[DFT-r2SCAN] Y11Fe4Ga9 (space group Cmmm): average Bader volume per Y atom = 16.9 Å³, average Bader volume per Fe atom = 20.3 Å³, average Bader volume per Ga atom = 27.3 Å³
[r²SCAN+rVV10] Mg3Sb2 (space group R-3c): average Bader volume per Mg atom = 8.0 Å³, average Bader volume per Sb atom = 56.0 Å³
[DFT-r2SCAN] CoPtSi4 (space group R-3m): average Bader volume per Co atom = 13.2 Å³, average Bader volume per Pt atom = 23.0 Å³, average Bader volume per Si atom = 12.1 Å³
[r²SCAN+rVV10] KSrSbS4 (space group P21/m): average Bader volume per K atom = 21.7 Å³, average Bader volume per Sr atom = 19.3 Å³, average Bader volume per Sb atom = 18.0 Å³, average Bader volume per S atom = 35.0 Å³